We ran time-dependent LDA on Cl6Cs2Pu in P-3m1, no. 164 and found that its TDDFT principal electron energy-loss peak position is 21.2 eV.
We ran time-dependent LDA on Al3LaS6 in R3, no. 146 and found that its TDDFT principal electron energy-loss peak position is 18.3 eV.
When MoPtV in P4/mmm, no. 123 is calculated with time-dependent LDA, the TDDFT principal electron energy-loss peak position is 25.7 eV.